{"compound": "HfTa2VC3", "space_group": "R3m, #160", "method": "DFT-LDA", "average DOS within approximately ±0.2 eV of the Fermi level [states/eV per atom]": 0.637}
{"compound": "Pt5Mg", "space_group": "P4/mmm", "method": "r2SCAN meta-GGA", "average DOS within approximately ±0.2 eV of the Fermi level [states/eV per atom]": 1.148}
{"compound": "MgTl2Te4", "space_group": "R-3m, #166", "method": "rVV10", "average DOS within approximately ±0.2 eV of the Fermi level [states/eV per atom]": 0.242, "VRH shear modulus G [GPa]": 9.12, "E_VRH [GPa]": 24.57, "elastic stiffness constant C11 [GPa]": 40.14, "elastic stiffness constant C12 [GPa]": 23.34, "elastic stiffness constant C13 [GPa]": 15.35}
{"compound": "Y3GaSe2", "space_group": "Immm, #71", "method": "revTPSS", "average DOS within approximately ±0.2 eV of the Fermi level [states/eV per atom]": 0.229}
{"compound": "CuSbAs2", "space_group": "I-42d", "method": "r2SCAN+D3(BJ)", "average DOS within approximately ±0.2 eV of the Fermi level [states/eV per atom]": 0.094}
{"compound": "Sc2HfCu2", "space_group": "P-3m1, #164", "system": "using the Sc2HfIr2 cell parameters", "method": "DFT-LDA", "average DOS within approximately ±0.2 eV of the Fermi level [states/eV per atom]": 1.224}
{"compound": "TiCu3In4", "space_group": "P4/mmm", "method": "DFT (PBEsol)", "average DOS within approximately ±0.2 eV of the Fermi level [states/eV per atom]": 0.519, "VRH shear modulus G [GPa]": 31.64, "E_VRH [GPa]": 85.91, "elastic stiffness constant C11 [GPa]": 158.4, "elastic stiffness constant C12 [GPa]": 59.16, "elastic stiffness constant C13 [GPa]": 87.48}
{"compound": "MgPt2Zn3", "space_group": "P6/mmm", "method": "r2SCAN+rVV10", "average DOS within approximately ±0.2 eV of the Fermi level [states/eV per atom]": 0.300}
{"compound": "ZrC2", "space_group": "P6/mmm, #191", "system": "using the ZrB2 cell parameters", "method": "N12-SX", "average DOS within approximately ±0.2 eV of the Fermi level [states/eV per atom]": 0.249, "mean Fermi velocity ⟨vF⟩ [10⁵ m/s]": 10.01}
{"compound": "nickel digermanide", "space_group": "Pnnm, #58", "system": "using the PtGe2 cell parameters", "method": "r2SCAN+rVV10", "average DOS within approximately ±0.2 eV of the Fermi level [states/eV per atom]": 0.467}
{"compound": "Mg3Pt2ZnGa3", "space_group": "P-62m", "method": "DFT-LDA", "average DOS within approximately ±0.2 eV of the Fermi level [states/eV per atom]": 0.278}
{"compound": "PtPdAgGa", "space_group": "P4mm, #99", "system": "using the PtPdAgAl cell parameters", "method": "PBEsol+SOC", "average DOS within approximately ±0.2 eV of the Fermi level [states/eV per atom]": 0.268, "mean Fermi velocity ⟨vF⟩ [10⁵ m/s]": 8.963}
{"compound": "InAg4Sn", "space_group": "C2/m, #12", "system": "using the AuAg4Sn cell parameters", "method": "WC", "average DOS within approximately ±0.2 eV of the Fermi level [states/eV per atom]": 0.293}
{"compound": "Nb3In", "space_group": "P4/mmm", "method": "HSE12s", "average DOS within approximately ±0.2 eV of the Fermi level [states/eV per atom]": 0.469}
{"compound": "MgLu3O", "space_group": "Pm-3m, #221", "system": "biaxially strained by +3% in the (111) plane, cell otherwise fixed", "method": "r2SCAN+D4", "average DOS within approximately ±0.2 eV of the Fermi level [states/eV per atom]": 0.541}
{"compound": "titanium digermanide", "space_group": "Fddd, #70", "system": "using the TiSi2 cell parameters", "method": "r2SCAN+SOC", "average DOS within approximately ±0.2 eV of the Fermi level [states/eV per atom]": 0.313}